DFT results

compound & symmetry & theory & permittivity at 633 nm (ε1) & permittivity at 633 nm (ε2) \\
\hline
Pd3CuSb8 & R-3 & r2SCAN meta-GGA & -1.7 & 34 \\
HfTiB4 & P6/mmm & r2SCAN meta-GGA & 1.3 & 23 \\
MnRu2As & Fm-3m & r2SCAN meta-GGA & 11 & 18 \\
Zr4InAsN2 & P-6m2 & r2SCAN meta-GGA & 1.1 & 21 \\